Calculated properties

crystal & symmetry & system & functional & result \\
\hline
Ir2Ni4Al2C & P4/mmm & - & r2SCAN & density of states within about 0.4 eV of the Fermi level 0.360 states/eV per atom \\
BBi$_2$In$_2$P & I$\bar{4}$m2 & - & PET-OMAD-S (machine-learned potential) & bulk modulus 54 GPa \\
Co$_8$Fe$_2$NbW & P$\bar{4}$m2 & 1 + 1 superlattice & PET-OMat-S (machine-learned potential) & volume 12.0 Å³ per atom \\
V2RuPt & Pmmm & 3 + 3 superlattice & SCAN+rVV10 & density of states within about 0.4 eV of the Fermi level 1.043 states/eV per atom \\
B2 PdAl & Pm-3m & - & MS2 & volume 14.1 Å³ per atom \\
S$_2$SeSnTeZr & Pm & 1 + 1 superlattice & r2SCAN+D3(BJ) & energy of formation -0.96 eV per atom \\
RuV$_5$ & Cmmm & - & r2SCAN & energy of formation -0.26 eV per atom \\
Ti6TaNb & P21/m & 2 + 2 superlattice & r2SCAN & volume 17.4 Å³ per atom \\